Computed values

| compound | symmetry | case | theory | remark | result |
|---|---|---|---|---|---|
| wurtzite Al<sub>0.67</sub>Sc<sub>0.33</sub>N alloyed with Y at 8.33% of the cation sites | - | uniform switching path through layered-hexagonal, (0001) film, ε<sub>biax</sub> = 0%, one quasirandom Al<sub>28</sub>Sc<sub>16</sub>Y<sub>4</sub>N<sub>48</sub> cell | r2SCAN+rVV10 | this method missed its lab check; real films switch at far lower fields | intrinsic coercive field for forward switching, from the steepest slope of the energy path 21.6 MV/cm; intrinsic switching field from the maximum slope of the energy path, backward 21.8 MV/cm |
| a Ge dangling bond (backed by three Ge) with added F near the interface of SiO2 on Ge(001) | - | 0.7 Å into the Ge from interface 1 | HSE06 | one site in one model; the site was built around H, so may be tight; a lower structure may be missing; not checked against measurements | binding energy E<sub>b</sub> referenced to an isolated F atom, positive for a bound state, with the defect charge unchanged at 0 4.53 eV; binding energy relative to an isolated F atom with the Fermi level at the Ge valence band maximum (positive = bound) 4.49 eV; energy required to remove F as a free atom with E<sub>F</sub> at the center of the Ge bandgap 4.15 eV; F detachment energy to a free atom (electron chemical potential at the Ge conduction band bottom, positive if bound) 3.82 eV |
| isolated neutral Cl–Ca atom pair | - | pair potential normalized to the Coulomb repulsion of the bare nuclei, lowest electronic state obtained | scalar-relativistic r2SCAN | not checked against measurements | Coulomb screening function at an internuclear distance of 1.6 Å 0.00190; Coulomb screening function at an internuclear distance of 1.8 Å -9.72e-05; Coulomb screening function at an internuclear distance of 2 Å -0.00131 |
| a-In–Ga–Zn–O with cation ratio In:Ga:Zn = 1:1:2 | - | O atom (bonded to 2 Ga and 1 Zn; 2.62 Å from the defect) at interstitial H (charge -1; as a hydroxyl; nearest metals Zn at 2.5 Å, Zn at 2.6 Å, Ga at 2.9 Å, In at 3.4 Å and Ga at 3.5 Å) | r2SCAN | not checked against measurements; a learned potential made the glass; metals trap two of the electrons, and in HSE06 such forms are almost never as stable as charge +1; without the cell's charged background, about 0.2 eV higher per unit of positive charge; with the core hole its sign may differ | O 1s BE shift (initial state only) vs. mean O BE of the defect-free film -0.17 eV; O 1s binding energy shift without final-state effects, relative to the same atom in the absence of the defect 0.07 eV |
| B1-phase AlN with Sc occupying 16.7% of cation sites | - | cell and ions relaxed to zero stress, single Al<sub>40</sub>Sc<sub>8</sub>N<sub>48</sub> SQS cell | r2SCAN | the same calculation in r2SCAN+rVV10 missed its lab check | ΔE relative to wurtzite 238.3 meV per formula unit |
| amorphous Si3N4 with 4.3 NH2 and 4.3 NH per nm² | - | O atom (in C7H6O; bonded to C, and to Si of the surface) of reacted benzaldehyde (inserted into a surface Si-N bond), coverage 0.86 per nm² | r2SCAN ΔSCF on r2SCAN+rVV10 geometries | its lab check passed, but had no case like this; one small patch, and a learned potential made the glass; the surface is metastable, as it has a lower form; other products may be lower | O 1s BE (vs. E<sub>vac</sub> of the adsorbate-free surface, one-point calibration to experiment) 536.52 eV |
| Cu_i in amorphous Zr<sub>2</sub>Al<sub>2</sub>O<sub>7</sub> | - | most stable site in each amorphous cell, cell-averaged | r2SCAN | not checked against measurements; a learned potential made the glass; charge or spin leaves the guest in some cells | (−1/+1) defect level above the top of the valence band 3.34 eV |
| GaP | - | Ta-on-Ga substitution (Ta<sub>Ga</sub>) | r2SCAN with HSE06 band edges | - | highest stable charge state 2 e; lower limit of the stable charge states -1 e |
| CH<sub>2</sub>CHC_ad on the mixed Co–Si termination of CoSi(100) already covered by Si adatoms at an areal density of 15.4 nm⁻² | - | in-plane cell area 1.17 nm² | r2SCAN+rVV10//rev-vdW-DF2 | the same calculation in rev-vdW-DF2 missed its lab check on clean surfaces; the slab's lower magnetic state isn't used | E<sub>f</sub> (vs. CH<sub>4</sub>(g), H<sub>2</sub>(g)) 3.21 eV; shift in adsorption energy vs. the clean surface (positive if weaker) -0.29 eV |
| amorphous In-Ga oxide (In:Ga = 1:1) | - | Ga atom (bonded to 5 O; 3.18 Å from the defect) at an O vacancy (charge +2; the missing O was bonded to 1 In and 2 Ga; nearest metals In at 2.1 Å, Ga at 2.2 Å, Ga at 2.3 Å, Ga at 2.7 Å and Ga at 3.2 Å) | r2SCAN | such values missed their lab check; a learned potential made the glass; includes a lasting rearrangement of the glass | NQCC C_Q for Ga-71 25.8 MHz; quadrupolar asymmetry parameter η<sub>Q</sub> 0.40 |
| isolated Pt atom on a suspended pristine 1H-MoTe<sub>2</sub> monolayer | - | - | rev-vdW-DF2 on r2SCAN+rVV10 geometries | the same calculation in r2SCAN+rVV10 missed its lab check | maximum binding energy over all sites, relative to the free atom (positive = bound) 3.90 eV; energy at the top of the pass-through barrier, relative to the atom far from the sheet -2.65 eV |
| freestanding (100)-oriented tetragonal Hf<sub>0.5</sub>Zr<sub>0.5</sub>O<sub>2</sub> (P42/nmc) thin film with a thickness of 8 cation layers | - | indexed with a = 3.6 Å, b = 3.6 Å, c = 5.2 Å, alternating Hf/Zr planes, (2×1) surface cell, unpassivated | PBEsol on r2SCAN+rVV10 geometries | not checked against measurements | total energy of the corresponding bulk phase relative to the bulk m-phase (P21/c) 106.7 meV per cation |
| gaseous VO | - | name: vanadium monoxide | ωB97X-D3(BJ) | - | vanadium–oxygen distance 1.566 Å |
| P21/c monoclinic phase of Hf<sub>0.5</sub>Zr<sub>0.5</sub>O<sub>2</sub> with In dopants at 12.5% of cation sites and charge-neutralizing O vacancies at 3.12% of sites | - | cell and ions relaxed to zero stress, single Hf<sub>14</sub>Zr<sub>14</sub>In<sub>4</sub>O<sub>62</sub> SQS cell | r2SCAN+rVV10 | - | mean In charge state from Bader partitioning, positive for electron loss 2.00 e; mean Hf charge state from Bader partitioning, positive for electron loss 2.71 e; mean Zr charge state from Bader partitioning, positive for electron loss 2.68 e; mean O charge state from Bader partitioning, positive for electron loss -1.35 e |
| thermal ALD of Al3Sc on Al/Sc-terminated Al3Sc(111) from ScCp2Cl, then Al(CH3CH(CH2)CH3)3 | - | doses: 10 Pa for 2 s then 100 Pa for 10 s, with 5 s purges | a mean-field microkinetic model on rev-vdW-DF2 (worse than guessing on published processes) | this model missed its lab check; the model has no sink for the precursor's carbon, so any that stays limits growth; the cycles deposit an excess of the co-reactant's metal, with solid C favoured; the co-reactant alone keeps depositing its own metal | net GPC (Al, 200 °C) 210 atoms/nm²; net GPC (Sc, 200 °C) 0.00 atoms/nm²; net GPC (Al, 300 °C) 28000 atoms/nm²; net GPC (Sc, 300 °C) 0.015 atoms/nm² |
| gas-phase dissociative electron attachment e⁻ + GeMe3(StBu) → GeMe3 + StBu⁻ | - | - | ωB97M-V//ωB97X-D3(BJ) | not checked against measurements | thermodynamic energy threshold E<sub>thr</sub> at 0 K 1.35 eV |
| gaseous P(SH) | - | name: (sulfanyl)phosphorus | ωB97M-V//ωB97X-D3(BJ) | not checked against measurements | vertical photodetachment energy of the anion 1.38 eV |
| amorphous In-Ga-Zn oxide (In:Ga:Zn = 1:2:1) | - | Ga atom (bonded to 4 O at 1.84 to 1.89 Å), defect-free, quenched sample 2 | LAK on r2SCAN geometries | such values missed their lab check; a learned potential made the glass | NQCC C_Q for Ga-71 13.3 MHz |
| gaseous MoO2Cl(OMe) | - | name: chloro(methoxo)dioxomolybdenum | r2SCAN-D4//ωB97X-D3(BJ) | not checked against measurements | VIE 10.89 eV; ionization energy (adiabatic) 10.56 eV; EA_vert 0.69 eV; electron affinity E(optimized neutral) − E(optimized anion) 1.72 eV; vertical photodetachment energy of the anion 2.37 eV |
| Ir | Fm-3m | Mn on Ir's site at the 1/2⟨110⟩ 60° dislocation, Burgers vector 1/2⟨110⟩, line along ⟨110⟩, glide plane (111), one defect per 8.1 Å of line | PBEsol | the same calculation in r2SCAN missed its lab check in other metals | segregation energy to the dislocation, sign chosen so that positive means attraction 0.34 eV |
| gaseous [GaI3]2 | - | name: gallium triiodide dimer | binary-encounter-Bethe (BEB) theory on Hartree-Fock orbitals with an ωB97M-V threshold | not checked against measurements | rate coefficient for ionization by electron impact (Maxwell–Boltzmann distribution, k_BT_e = 2 eV) 1.5e-15 m³/s; rate coefficient for ionization by electron impact (Maxwell–Boltzmann distribution, k_BT_e = 3 eV) 1.1e-14 m³/s; rate coefficient for ionization by electron impact (Maxwell–Boltzmann distribution, k_BT_e = 5 eV) 6.6e-14 m³/s; rate coefficient for ionization by electron impact (Maxwell–Boltzmann distribution, k_BT_e = 10 eV) 3e-13 m³/s |
| gas-phase reaction Rh(allyl)(C2H4)2 + NH3 → Rh(NH2)(C2H4)2 + propene | - | - | ωB97M(2)//PBE0-D3(BJ) | not checked against measurements; the saddle lies below the separated products; the barrier from the reactants' complex may be much higher | apparent enthalpy barrier of the single step at 298 K, relative to infinitely separated reactants 96.1 kJ mol⁻¹ |
| gas-phase dissociation MgEt(OH)⁺ → MgEt + OH⁺ | - | - | ωB97M-V//ωB97X-D3(BJ) | not checked against measurements | dissociation energy (T = 0 K) 9.41 eV |
| CH<sub>3</sub>NH_ads → CH<sub>3</sub>_ads + NH_ads on Mo<sub>2</sub>N(001) (β phase, Mo/N surface termination) | - | - | RPBE//rev-vdW-DF2 | not checked against measurements | Δ<sub>r</sub>E for separately adsorbed species -0.30 eV |
| clean amorphous Al<sub>2</sub>O<sub>3</sub> surface | - | surface Al atom (bonded to 3 O, and to O of the adsorbate; 0.6 Å below the adsorbate-free surface's top heavy atom) beside reacted H2O (split into OH (on Al) and H (on O)), θ = 0.90 nm⁻² | r2SCAN ΔSCF on r2SCAN+rVV10 geometries | one small patch, and a learned potential made the glass; its calibration, in a metal, may not carry over; other products may be lower | Al 2p3/2 BE (vs. E<sub>vac</sub> of the adsorbate-free surface, one-point calibration to experiment) 80.17 eV |
| HfO<sub>2</sub> | - | primary knock-on oxygen atom, monoclinic baddeleyite, a < b < c, β = 99°, PKA coordinated by 4 Hf, 192-atom supercell at 0 K, recoil direction about 3° from [-100] and 43° from the direction to a bonded neighbor, impact parameter 1.2 Å to the O atom 2.2 Å ahead, single trajectory at a PKA energy of 20.6 eV | r2SCAN molecular dynamics | - | final N<sub>vac</sub>(Hf) 0.00; final N<sub>vac</sub>(O) 1; number of displaced atoms remaining (interstitial, off-site or antisite) 2; number of atoms relocated to another lattice site of their own species 0.00; final distance of the primary recoil atom from its original lattice site 3.7 Å |
| near-interface regular Ga–O bond, a-Al<sub>2</sub>O<sub>3</sub> on a-In<sub>3</sub>GaZn<sub>2</sub>O<sub>8</sub> | - | 0.4 Å into the amorphous Al2O3 from interface 1, total charge 0, reaction: Ga-O + NH3 → Ga-NH2 + H-O | r2SCAN+rVV10 | one path at one site in one model; the products have a lower arrangement; not checked against measurements | E<sub>FS</sub> − E(site⁰) − E(NH<sub>3</sub>, gas) 1.31 eV |
| low-density a-InGaZnO<sub>4</sub> model with ρ = 5.53 g·cm⁻³ | - | Zn atom (bonded to 4 O; 3.24 Å from the defect) at interstitial H (charge -1; as a hydroxyl; nearest metals Ga at 2.2 Å, Zn at 2.4 Å, In at 2.7 Å, Ga at 2.8 Å and Zn at 2.9 Å) | r2SCAN | such values missed their lab check; a learned potential made the glass; metals trap two of the electrons, and in HSE06 such forms are almost never as stable as charge +1; includes a lasting rearrangement of the glass | QCC C_Q for Zn-67 -21.5 MHz; quadrupolar asymmetry parameter η<sub>Q</sub> 0.66 |
| chlorine-terminated germanium (111) with one Ge-Cl bond per top-layer atom | - | etch step (*Ge)3GeCl + H2O(g) → (*Ge)2GeCl(OH) + *GeH (H2O breaking the Ge-Ge back bond), simulation cell of 1.25 nm² | r2SCAN+rVV10 | - | Ge-O distance at the transition state (a bond that the reaction forms) 1.84 Å; Ge-H distance at the transition state (a bond that the reaction forms) 1.64 Å; oxygen–hydrogen separation in the transition state for the bond that breaks 1.35 Å; scissile Ge–Ge bond length in the transition-state geometry 3.46 Å; ν<sub>imag</sub>(TS) (lower bound) 728 cm-1 |
| Si(111) with one H bonded to every outermost Si atom | - | etch step (*Si)2SiH2 + H(g) → (*Si)SiH3 + *Si• (H• breaking the Si-Si back bond; once the site has reacted with 1 H2), surface area of 1.15 nm² per cell | r2SCAN+rVV10 | not checked against measurements | reaction energy from the separated reactants to the product -1.27 eV |
| amorphous oxide of In and Zn in the atomic ratio 1:2 | - | metal atom (of those within 4 Å) whose 1s level changes most at interstitial H (charge +1) | r2SCAN ΔSCF | not checked against measurements; a learned potential made the glass | site-to-site variation (1σ) in the In 3d core-level shift across the 4 sites where the atom in question is In 0.23 eV |
| amorphous SiO2 with 4.1 OH per nm² | - | band of the skeletal bend at N bonded to two C and Hf (mixed with the skeletal bend at Hf bonded to five C, two N and O; one mode per cell) at the reacting site before the step O-H* + O-Hf(C5H5)(NMe2)2* → (O)2Hf(C5H5)(NMe2)* + HNMe2 (earlier: HfCp(NMe2)3 binds at O-H and loses NMe2 as HNMe2), 1.5 nm² cell | PBEsol | such values missed their lab check in r2SCAN+rVV10; one small patch, and a learned potential made the glass; less sure, as it couples to atoms that were held | vibrational frequency in the harmonic approximation 297 cm-1 |